Calculated properties

We ran r2SCAN meta-GGA on Ru migration by the interstitial mechanism in NbSi2 (P6222) and found that its Bader charge of Ru (at the transition state) is -1.35 e, its magnetic moment of Ru (at the transition state) is 0 μB, its relaxation volume (at the transition state) is 19.9 Å³, its shortest Ru-Si distance (at the transition state) is 2.19 Å and its shortest Ru-Nb distance (at the transition state) is 2.49 Å.
We ran r²SCAN on r²SCAN+rVV10 geometries on a Ru atom (bonded to 4 O, and to O of the surface) of intact adsorbed RuO4 on bare h-La2O3(0001) (coverage 0.83 per nm²) and found that its Bader charge of Ru (ground state) is 2.23 e.
We ran r²SCAN on r²SCAN+rVV10 geometries on a surface Ru atom (bonded to O and 9 Ru, and to Zn of the adsorbate; 1.2 Å below the adsorbate-free surface's top heavy atom) beside intact adsorbed ZnMe2 on (2×2)-O_hcp/Ru(0001) at θ_O = 0.25 (coverage 0.99 per nm²) (remark: at best metastable, as a reacted form is lower) and found that its Bader charge of Ru (ground state) is 0.17 e and its Bader charge of Ru (with the core hole, counting its charge) is -0.14 e.
We ran r2SCAN meta-GGA on Ru interstitial in amorphous SiBCN with an H content of 8% (charge -1, mean over cells' lowest sites) (remark: the glass is a bond-switching model; charge or spin leaves the guest in some cells; the guest binds to a flaw of the glass in some cells) and found that its Bader charge of Ru is -0.01 e.
We ran r2SCAN meta-GGA on cleavage through a sheet of Ru on Co sites in the (111) plane of CoSi2 (Fm-3m) (fluorite-type structure, 2.05 Ru per nm² or 1 per 4 primitive cells of the plane, neutral cell, cut between atomic planes 1.53 Å apart, with Si outermost on both sides, with Ru on the relaxed surface after cleaving) and found that its Bader charge of Ru is -1.47 e, its shortest Ru-Si distance is 2.357 Å and its height of Ru above the outermost host atom is -0.48 Å.